Simulation summary

Compound  System  Method  Remark  E_ads of the molecule (negative = bound) [eV]
amorphous Al2O3 with 7.2 OH per 100 Å² of surface  MoO2Cl2 adsorbed on a full inhibitor layer of iodoethane (bound by EtI + H* → C2H5* + HI; 4.5 per nm²), 1.11 nm² of surface per supercell  ωB97M-V//r²SCAN+rVV10  not checked against measurements; one patch of a glass that a learned potential made; the slab has a lower form  -1.07